r2SCAN+rVV10 gives C16H21NO2 (space group P21) a 2p orbital population per C atom (occupied states) of 2.9, a mean energy of the filled carbon 2p states measured from the valence band edge of -5.07 eV, a 1s orbital population per H atom (occupied states) of 0.7, a mean energy of the filled hydrogen 1s states measured from the valence band edge of -5.33 eV, a 2p orbital population per O atom (occupied states) of 4.4 and a mean energy of the filled oxygen 2p states measured from the valence band edge of -4.62 eV. r2SCAN meta-GGA predicts that Ba1 Pt2 Sn1 Zn1 (space group I-4m2) has a real part of the dielectric function at 633 nm of -5.8 and an imaginary part of the dielectric function at 633 nm of 12. r2SCAN meta-GGA predicts that lanthanum hypophosphite (space group P-1) has a theoretical smallest direct gap of 5.54 eV. r2SCAN meta-GGA gives Ca1 Ga4 Sc3 (space group P4/mmm) a DOS(E_F) of 0.43 per eV per atom. r2SCAN+rVV10 gives Na4 Ra1 Sb2 (space group R-3m) a cell volume per atom of 32.1 Å3/atom. r2SCAN meta-GGA predicts that Y2Pt (space group Pnma) has a volume-normalised absorption cross-section of a small spherical particle in water over 400–700 nm of 22 μm²/μm³ and a volume-normalised absorption cross-section of a small spherical particle in water over 700–1350 nm of 7.2 μm²/μm³. r2SCAN+rVV10 gives ordered Rb0.5K0.5ZnSb (space group P-3m1) a pressure derivative of the band gap of 129 meV/GPa, a theoretical bandgap volume deformation potential α_V of -3.37 eV, a theoretical volume deformation potential of the minimum direct band gap of -3.37 eV and a bulk modulus of 26.0 GPa. r2SCAN meta-GGA predicts that Ru1 Y6 Zn5 (space group Cmmm) has an elastic constant C11 of 130 GPa, an elastic constant C12 of 34.4 GPa, an elastic constant C13 of 52.6 GPa, an elastic constant C22 of 132 GPa, an elastic constant C23 of 52.2 GPa and an elastic constant C33 of 108 GPa.